Calculated properties

Crystal  Space group  Functional  Relative energy of the rock-salt form [meV per atom]
wurtzite LiBr  P63mc  r²SCAN  7
aluminum nitride  -  r2SCAN+rVV10  148
zinc blende indium nitride  -  r2SCAN+rVV10  120